Simulation summary

formula, space group, case, method, remark, result
D011 NiAl3, -, -, r²SCAN, -, pressure shift rate of the highest-frequency vibrational mode 5.4 cm-1/GPa; Grüneisen constant of the highest-frequency vibration 1.61; minimum mode Grüneisen parameter γ_min (ω ≥ 50 cm-1) 0.8; modulus of volume elasticity 125 GPa
Bi3AsS3, P21/m, electrons, r2SCAN + spin-orbit coupling, "The undoped crystal's own electrons and holes change the coefficient by 10 μV/K or more up to 10¹⁹ per cm³ at 300 K, up to 10¹⁹ at 600 K and up to 10²⁰ at 900 K, and the second set's often at heavier doping and lower temperature too. Those values, of which some even have their sign reversed, hang on the gap, and on giving electrons and holes the same relaxation time. r2SCAN usually makes a gap too narrow. HSE06 gives these bands a gap of 0.05 eV", thermoelectric power (TEP) at 600 K with doping of 1e+18 per cubic centimetre 29 μV K⁻¹; thermoelectric power (TEP) at 600 K with doping of 1e+19 per cubic centimetre -28 μV K⁻¹; thermoelectric power (TEP) at 600 K with doping of 1e+20 per cubic centimetre -119 μV K⁻¹